Simulation summary

We ran DFT-r2SCAN on Fe3RuRh12 (P4/mmm) and found that its Fe-3d N(E_F) per eV per Fe atom is 0.42, its Ru-4d N(E_F) per eV per Ru atom is 1.32 and its Rh-4d N(E_F) per eV per Rh atom is 0.81.